DFT results

the reaction Pt(CH3)2(cod)* → Pt(CH3)2* + cod* on Si-terminated PtSi(011) (axes b < a < c), cod: 1,5-cyclooctadiene
functional: harmonic transition-state theory on RPBE//rev-vdW-DF2
remark: it probably has a faster way to split; DFT didn't follow the whole path; the saddle is mainly another motion than the bond's breaking
decadic logarithm of the forward rate coefficient in s⁻¹ at 200 °C: 7.3
decadic logarithm of the forward rate coefficient in s⁻¹ at 300 °C: 8.5
decadic logarithm of the forward rate coefficient in s⁻¹ at 400 °C: 9.4
log10 of the reactive uptake coefficient per gas-surface collision at T = 300 °C: -8.5

non-crystalline In–Ga–Zn oxide with [In]:[Ga]:[Zn] = 1:3:2, O atom (bonded to 1 In, 1 Ga and 1 Zn at 1.82 to 2.12 Å), undefected host, quenched structure no. 3
functional: r2SCAN with semicore states
remark: such values missed their lab check; a learned potential made the glass
electric quadrupole coupling constant C_Q of the O-17 nucleus: 5.63 MHz

aqueous [TiO(H3SiO4)2(H2O)3], distorted octahedral, singlet, ligand bound by 2 O, protonated at O ×6; ligand, in any protonation state: silicate
functional: B3LYP-D4/C-PCM with no outer waters
minimum Ti–O_ligand bond length: 1.905 angstrom
longest bond length from Ti to the ligand's O: 1.910 Å
Ti–O(oxo) bond distance: 1.651 angstrom
shortest titanium–water bond length: 2.167 angstrom
length of the longest titanium–water bond: 2.650 angstrom

hexagonal pentatitanium trisilicide (P6₃/mcm), Au substitutional on Si, rich limits from the elemental reference phases or the onset of spontaneous vacancy formation, neglecting secondary compound phases
functional: optB86b-vdW on r2SCAN geometries
remark: not checked against measurements
E_sol(Au), Ti-rich, μ_Au = E_bulk(Au): -0.53 eV
E_sol(Au), Si-rich, μ_Au = E_bulk(Au): 1.54 eV

one Hf atom on a free-standing octahedral (1T) PtS₂ monolayer missing one S atom from its upper face
functional: HSE06+rVV10 on r2SCAN+rVV10 geometries
remark: the same calculation in r2SCAN+rVV10 missed its lab check; a lower state that displaces an atom of the sheet isn't counted; a site away from the opening is lower
E_sheet + E_free atom − E_sheet+atom at the most stable site: 8.29 eV
energy relative to an adatom on the pristine sheet at its deepest site: -2.38 eV

WOF on the (110) surface of tungsten
functional: rev-vdW-DF2
shortest adsorbate-surface W-W bond length: 2.59 angstrom
shortest O–W bond length between adsorbate and surface: 2.01 angstrom
W–F bond length in the adsorbate: 1.89 angstrom
W–O bond length in the adsorbate: 1.84 angstrom

a-HfO₂ (6.7 OH/nm²), reaction Hf(NEtMe)4 → HfC12H32N4(H)* (in which the surface's O-H bond parts, with what it took from the surface in brackets; Hf(NEtMe)4 = tetrakis(ethylmethylamido)hafnium) at a full inhibitor layer of butanethiol (bound by BuSH + OH* → C4H9S* + H2O; 3.3 per nm²), less one molecule per cell,, A = 1.19 nm² per cell
functional: optB88-vdW//r2SCAN+rVV10
remark: not checked against measurements; one patch of a glass that a learned potential made
adsorbed-product state energy with respect to the isolated reactants: -1.99 eV

P21/c Hf₀.₅Zr₀.₅O₂ co-doped with 6.25% Gd and 3.12% Ce on the cation sublattice, charge-compensated by vacancies on 1.56% of O sites, no applied stress, one SQS realization with cell contents Zr₁₅Hf₁₄Gd₂CeO₆₃
functional: r2SCAN+rVV10
remark: not checked against measurements
shortest axis of the pseudocubic unit cell: 5.166 angstrom
second-longest pseudocubic lattice parameter: 5.225 angstrom
longest pseudocubic lattice parameter: 5.323 angstrom

monoclinic Lu₂Mo₂C₃ (C2/m), structure optimized with r2SCAN, axes chosen so that a > c > b
functional: PBEsol + Boltzmann transport with a constant mean free path
remark: not checked against measurements
orbital magnetoresistance with the field perpendicular to the current (three-axis average, field × mean free path = 100 T nm): 2.4 %
orbital magnetoresistance with the field perpendicular to the current (three-axis average, field × mean free path = 1000 T nm): 72 %
longitudinal orbital MR (three-axis average, field × mean free path = 100 T nm): 1.1 %
longitudinal orbital MR (three-axis average, field × mean free path = 1000 T nm): 29 %

aqueous cleavage of the Si-N bond of SiH-NH at a corner of the cage Si4(NH)6, whose other corners bear H (a cluster model of silicon nitride) by acid hydrolysis with H3O⁺, microsolvated by 3 extra waters, 1 mol/L etchant, associative route
functional: ωB97M-V/SMD//B3LYP-D4
remark: this method missed its lab check
Gibbs energy change ΔG for forming the prereaction complex from the separated reactants at 25 °C: -8.1 kJ/mol
free-energy difference at 25 °C (first intermediate, an adduct, minus separated reactants): -22.4 kJ/mol
Gibbs free energy of TS2 (Si–N bond cleavage with H transfer) relative to the separated reactants at 25 °C: -24.3 kJ/mol
free energy of the product complex with respect to the isolated reactants at 25 °C: -116.3 kJ/mol

amorphous SiO2 with 4.1 F per nm², reaction MoCl5 → MoCl4* + Cl* (opening one of the surface's Si-O bonds), 1.45 nm² cell
functional: HSE06-D3(BJ)//r2SCAN+rVV10
remark: not checked against measurements; one patch of a glass that a learned potential made; the slab has a lower form
adsorbed-product state energy with respect to the isolated reactants: -0.70 eV

amorphous In-Ga-Zn oxide (In:Ga:Zn = 1:1:4), O atom (bonded to 4 Zn; 2.82 Å from the defect) at an O vacancy holding one H (charge -1; as H on metal; the missing O was bonded to 1 Ga and 3 Zn; nearest metals Ga at 1.7 Å, Zn at 2.0 Å, Zn at 2.5 Å, Zn at 2.6 Å and Zn at 3.3 Å)
functional: r2SCAN
remark: not checked against measurements; a learned potential made the glass; it may ionize in a larger cell; metals trap two of the electrons, and in HSE06 such forms are almost never as stable as charge +1; includes a lasting rearrangement of the glass; without the cell's charged background, about 0.2 eV higher per unit of positive charge; with the core hole its sign may differ
O 1s binding energy shift in the initial-state approximation, relative to the O mean in the pristine film: 0.07 eV
O 1s binding energy shift in the initial-state approximation, relative to the same atom without the defect: 0.04 eV

substitutional Mg on an In site near the amorphous Al₂O₃/amorphous In₃GaZn₂O₈ interface, 2.4 Å from interface 1 on the amorphous In₃GaZn₂O₈ side
functional: HSE06
remark: one site in one model; shallow levels aren't counted; includes a wider rearrangement of the stack
lowest-formation-energy charge state with the Fermi level at the valence band edge of amorphous In₃GaZn₂O₈: 1 e
thermodynamically stable charge state for EF at the a-In₃GaZn₂O₈ CBM: -1 e

monoclinic IGZO (P2/m), N substitutional on O adjacent to an O monovacancy, cation-ordered phase, lowest-total-energy configuration at each defect charge
functional: r2SCAN
remark: the pair may not be bound; the supercell may bias an open shell's anisotropy; not checked against measurements
strain derivative of the defect formation energy, dE_f/dε, for biaxial tension in the (001) plane, q = +2, EF at the VBM: 40 meV/%
dE_f/dε (uniaxial stress ∥ [100], tensile ε > 0, q = +2, EF = E_VBM): -5 meV/%

interstitial C at the (8 9̄ 1 5)/(4 3̄ 1̄ 1̄5) asymmetric grain boundary (86°) of hcp Ru, number 17 of 84 candidate sites, most stable first, ranked by a machine-learned force field, solute areal density 0.97 nm⁻²
functional: r2SCAN
nearest-neighbour C–Ru spacing (minimum): 1.98 angstrom
net Bader charge of the C solute atom: -0.79 e
Voronoi polyhedron volume of the C impurity: 9.9 Å^3

bilayer of WSSe (S-W-Se from the bottom) on MoSSe (Se-Mo-S from the bottom) in AbA AcA stacking, site letters run upward, cations lowercase and anions uppercase, layers constrained to equal in-plane lattice constants
functional: HSE06-D3(BJ) on r2SCAN+rVV10 geometries
remark: not checked against measurements
electrostatic potential of the top vacuum region relative to the bottom one: -25.7 mV